{"compound": "Cs2GeSi", "space_group": "I-4c2", "system": "temperature: 300", "method": "r2SCAN", "lattice thermal conductivity in its best direction at 300 K by the Boltzmann equation in r2SCAN [W/(m K)]": 0.32, "mean lattice thermal conductivity with one isotope of each element at 300 K by the Boltzmann equation in r2SCAN [W/(m K)]": 0.31, "share of the heat-carrying phonons' scattering that is by four-phonon collisions at 300 K by the Boltzmann equation in r2SCAN [%]": 11.0, "free path beyond which half of the heat is carried at 300 K by the Boltzmann equation in r2SCAN [nm]": 15.9, "lattice thermal conductivity along a at 300 K by the Boltzmann equation in r2SCAN [W/(m K)]": 0.32, "lattice thermal conductivity along b at 300 K by the Boltzmann equation in r2SCAN [W/(m K)]": 0.32}